First-principles data

TiNbPdZn (P4mm), (110) surface plane, 5.9 Å thick film by MVS -> electron work function 4.00 eV